When the gas-phase abstraction Rh(EtCp)(chd) + Br → Rh(cyclo[C(CH2CH2)CHCHCHCH])(chd) + HBr (chd: 1,3-cyclohexadiene) is calculated with collision-limit rate theory on r2SCAN-D4//ωB97X-D3(BJ) (remark: not checked against measurements; no saddle was found, and the real rate may be far lower), the log10 of an upper bound on the rate constant in cm³ molecule⁻¹ s⁻¹ (100 °C, high-pressure limit) is -12.8, the log10 of an upper bound on the rate constant in cm³ molecule⁻¹ s⁻¹ (200 °C, high-pressure limit) is -11.6, the log10 of an upper bound on the rate constant in cm³ molecule⁻¹ s⁻¹ (300 °C, high-pressure limit) is -10.9 and the log10 of an upper bound on the rate constant in cm³ molecule⁻¹ s⁻¹ (400 °C, high-pressure limit) is -10.4.

We ran collision-limit rate theory on r2SCAN-D4//ωB97X-D3(BJ) on the gas-phase ligand exchange MgCp2 + AlH3 → MgHCp + AlH2Cp (remark: not checked against measurements; no saddle was found, and the real rate may be far lower) and found that its log10 of an upper bound on the rate constant in cm³ molecule⁻¹ s⁻¹ (100 °C, high-pressure limit) is -15.6, its log10 of an upper bound on the rate constant in cm³ molecule⁻¹ s⁻¹ (200 °C, high-pressure limit) is -13.8, its log10 of an upper bound on the rate constant in cm³ molecule⁻¹ s⁻¹ (300 °C, high-pressure limit) is -12.7 and its log10 of an upper bound on the rate constant in cm³ molecule⁻¹ s⁻¹ (400 °C, high-pressure limit) is -11.8.

We ran collision theory for hard spheres 5 Å across on the gas-phase addition reaction Ru[C(CH2)3](CO)$_2$ + GeH$_4$ → RuH(GeH$_3$)[C(CH2)3](CO)$_2$ (tmm: trimethylenemethane) (remark: not checked against measurements; no saddle was found, and the real rate may be far lower; may be far slower at low pressure) and found that its log10 of an upper bound on the rate constant in cm³ molecule⁻¹ s⁻¹ (100 °C, high-pressure limit) is -9.5, its log10 of an upper bound on the rate constant in cm³ molecule⁻¹ s⁻¹ (200 °C, high-pressure limit) is -9.5, its log10 of an upper bound on the rate constant in cm³ molecule⁻¹ s⁻¹ (300 °C, high-pressure limit) is -9.4 and its log10 of an upper bound on the rate constant in cm³ molecule⁻¹ s⁻¹ (400 °C, high-pressure limit) is -9.4.

We ran collision-limit rate theory on PW6B95-D3(BJ)//ωB97X-D3(BJ) on the bimolecular gas-phase exchange ScHBr$_2$ + AlH$_3$ → ScH$_2$Br + AlH$_2$Br (remark: not checked against measurements; no saddle was found, and the real rate may be far lower; the pair may be trapped as a complex) and found that its log10 of an upper bound on the rate constant in cm³ molecule⁻¹ s⁻¹ (100 °C, high-pressure limit) is -18.4, its log10 of an upper bound on the rate constant in cm³ molecule⁻¹ s⁻¹ (200 °C, high-pressure limit) is -16.2, its log10 of an upper bound on the rate constant in cm³ molecule⁻¹ s⁻¹ (300 °C, high-pressure limit) is -14.8 and its log10 of an upper bound on the rate constant in cm³ molecule⁻¹ s⁻¹ (400 °C, high-pressure limit) is -13.8.

We ran collision-limit rate theory on CCSD(T)//ωB97X-D3(BJ) on the protonolysis reaction HfI$_4$(g) + HCOOH(g) → Hf(HCOO)I$_3$(g) + HI(g) (remark: the same calculation in ωB97M-V missed its lab check on rates; no saddle was found, and the real rate may be far lower; a second search found a slower path, over a saddle) and found that its log10 of an upper bound on the rate constant in cm³ molecule⁻¹ s⁻¹ (100 °C, high-pressure limit) is -9.5, its log10 of an upper bound on the rate constant in cm³ molecule⁻¹ s⁻¹ (200 °C, high-pressure limit) is -9.4, its log10 of an upper bound on the rate constant in cm³ molecule⁻¹ s⁻¹ (300 °C, high-pressure limit) is -9.4 and its log10 of an upper bound on the rate constant in cm³ molecule⁻¹ s⁻¹ (400 °C, high-pressure limit) is -9.4.

We ran collision-limit rate theory on r2SCAN-D4//ωB97X-D3(BJ) on the bimolecular gas-phase exchange MoH$_3$Cl + AlH$_3$ → MoH$_4$ + AlH$_2$Cl (remark: not checked against measurements; no saddle was found, and the real rate may be far lower; the pair may be trapped as a complex) and found that its log10 of an upper bound on the rate constant in cm³ molecule⁻¹ s⁻¹ (100 °C, high-pressure limit) is -9.5, its log10 of an upper bound on the rate constant in cm³ molecule⁻¹ s⁻¹ (200 °C, high-pressure limit) is -9.5, its log10 of an upper bound on the rate constant in cm³ molecule⁻¹ s⁻¹ (300 °C, high-pressure limit) is -9.5 and its log10 of an upper bound on the rate constant in cm³ molecule⁻¹ s⁻¹ (400 °C, high-pressure limit) is -9.5.

We ran collision-limit rate theory on ωB97M-V//ωB97X-D3(BJ) on the gas-phase reaction Al(CH3CH(CH3)O)(CH3)2 + Si(NH2)(OSiH3)3 → Al(NHSi(OSiH3)3)(CH3)2 + CH3CH(CH3)OH (second reactant: a molecular model of an amino group on oxide; surface modeled: silicon oxynitride) (remark: not checked against measurements; no saddle was found, and the real rate may be far lower; the pair has a much lower bound form, so the molecule may stay on the site instead; the new group bends back onto the metal, which a surface may not allow; the path was sought to a higher form of the product, so it may be slower) and found that its log10 of an upper bound on the rate constant in cm³ molecule⁻¹ s⁻¹ (100 °C, high-pressure limit) is -13.7, its log10 of an upper bound on the rate constant in cm³ molecule⁻¹ s⁻¹ (200 °C, high-pressure limit) is -13.1, its log10 of an upper bound on the rate constant in cm³ molecule⁻¹ s⁻¹ (300 °C, high-pressure limit) is -12.7 and its log10 of an upper bound on the rate constant in cm³ molecule⁻¹ s⁻¹ (400 °C, high-pressure limit) is -12.4.

We ran collision-limit rate theory on PBE0-D3(BJ)//ωB97X-D3(BJ) on the protonolysis reaction HfHCl$_3$(g) + H$_2$(g) → HfH$_2$Cl$_2$(g) + HCl(g) (remark: the same calculation in ωB97M-V missed its lab check on rates; no saddle was found, and the real rate may be far lower) and found that its log10 of an upper bound on the rate constant in cm³ molecule⁻¹ s⁻¹ (100 °C, high-pressure limit) is -35.6, its log10 of an upper bound on the rate constant in cm³ molecule⁻¹ s⁻¹ (200 °C, high-pressure limit) is -29.7, its log10 of an upper bound on the rate constant in cm³ molecule⁻¹ s⁻¹ (300 °C, high-pressure limit) is -25.8 and its log10 of an upper bound on the rate constant in cm³ molecule⁻¹ s⁻¹ (400 °C, high-pressure limit) is -23.1.

We ran collision-limit rate theory on r2SCAN-D4//ωB97X-D3(BJ) on the gas-phase protolysis Ni(tmeda)Cl2 + H2O2 → Ni(tmeda)(OOH)Cl + HCl (tmeda: tetramethylethylenediamine) (remark: the same calculation in ωB97M-V missed its lab check on rates; no saddle was found, and the real rate may be far lower) and found that its log10 of an upper bound on the rate constant in cm³ molecule⁻¹ s⁻¹ (100 °C, high-pressure limit) is -19.1, its log10 of an upper bound on the rate constant in cm³ molecule⁻¹ s⁻¹ (200 °C, high-pressure limit) is -17.2, its log10 of an upper bound on the rate constant in cm³ molecule⁻¹ s⁻¹ (300 °C, high-pressure limit) is -15.9 and its log10 of an upper bound on the rate constant in cm³ molecule⁻¹ s⁻¹ (400 °C, high-pressure limit) is -15.0.

We ran collision-limit rate theory on CCSD(T)//ωB97X-D3(BJ) on the bimolecular gas-phase exchange Hf(CH$_3$)$_3$F + Al(CH$_3$)$_3$ → Hf(CH$_3$)$_4$ + Al(CH$_3$)$_2$F (remark: not checked against measurements; no saddle was found, and the real rate may be far lower) and found that its log10 of an upper bound on the rate constant in cm³ molecule⁻¹ s⁻¹ (100 °C, high-pressure limit) is -15.0, its log10 of an upper bound on the rate constant in cm³ molecule⁻¹ s⁻¹ (200 °C, high-pressure limit) is -13.8, its log10 of an upper bound on the rate constant in cm³ molecule⁻¹ s⁻¹ (300 °C, high-pressure limit) is -13.0 and its log10 of an upper bound on the rate constant in cm³ molecule⁻¹ s⁻¹ (400 °C, high-pressure limit) is -12.5.

We ran collision-limit rate theory on PW6B95-D3(BJ)//ωB97X-D3(BJ) on the gas-phase ligand exchange Ta((CH3)3CN)(N(CH3)2)3 + AlH(CH3)2 → TaH((CH3)3CN)(N(CH3)2)2 + Al(N(CH3)2)(CH3)2 (remark: not checked against measurements; no saddle was found, and the real rate may be far lower; the pair may be trapped as a complex) and found that its log10 of an upper bound on the rate constant in cm³ molecule⁻¹ s⁻¹ (100 °C, high-pressure limit) is -9.5, its log10 of an upper bound on the rate constant in cm³ molecule⁻¹ s⁻¹ (200 °C, high-pressure limit) is -9.5, its log10 of an upper bound on the rate constant in cm³ molecule⁻¹ s⁻¹ (300 °C, high-pressure limit) is -9.5 and its log10 of an upper bound on the rate constant in cm³ molecule⁻¹ s⁻¹ (400 °C, high-pressure limit) is -9.4.

We ran collision theory for hard spheres 5 Å across on the gas-phase oxidative addition Ir(hfac)(CO) + SiH$_2$Cl$_2$ → IrH(SiHCl$_2$)(hfac)(CO) (hfac: hexafluoroacetylacetonate) (remark: not checked against measurements; no saddle was found, and the real rate may be far lower; may be far slower at low pressure) and found that its log10 of an upper bound on the rate constant in cm³ molecule⁻¹ s⁻¹ (100 °C, high-pressure limit) is -9.6, its log10 of an upper bound on the rate constant in cm³ molecule⁻¹ s⁻¹ (200 °C, high-pressure limit) is -9.6, its log10 of an upper bound on the rate constant in cm³ molecule⁻¹ s⁻¹ (300 °C, high-pressure limit) is -9.5 and its log10 of an upper bound on the rate constant in cm³ molecule⁻¹ s⁻¹ (400 °C, high-pressure limit) is -9.5.

When the gas-phase abstraction W((CH3)3CN)2(N(CH3)2)2 + OH → W((CH3)3CN)2(CH3NCH2)(N(CH3)2) + H2O is calculated with collision theory for hard spheres 5 Å across (remark: not checked against measurements; no saddle was found, and the real rate may be far lower), the log10 of an upper bound on the rate constant in cm³ molecule⁻¹ s⁻¹ (100 °C, high-pressure limit) is -9.3, the log10 of an upper bound on the rate constant in cm³ molecule⁻¹ s⁻¹ (200 °C, high-pressure limit) is -9.2, the log10 of an upper bound on the rate constant in cm³ molecule⁻¹ s⁻¹ (300 °C, high-pressure limit) is -9.2 and the log10 of an upper bound on the rate constant in cm³ molecule⁻¹ s⁻¹ (400 °C, high-pressure limit) is -9.1.

We ran collision theory for hard spheres 5 Å across on gas-phase silyl group transfer between RhCl₃ and SiH₂Cl₂ producing Rh(SiHCl₂)Cl₂ and HCl (remark: not checked against measurements; no saddle was found, and the real rate may be far lower; one step's saddle wasn't found in DFT) and found that its log10 of an upper bound on the rate constant in cm³ molecule⁻¹ s⁻¹ (100 °C, high-pressure limit) is -9.6, its log10 of an upper bound on the rate constant in cm³ molecule⁻¹ s⁻¹ (200 °C, high-pressure limit) is -9.5, its log10 of an upper bound on the rate constant in cm³ molecule⁻¹ s⁻¹ (300 °C, high-pressure limit) is -9.5 and its log10 of an upper bound on the rate constant in cm³ molecule⁻¹ s⁻¹ (400 °C, high-pressure limit) is -9.4.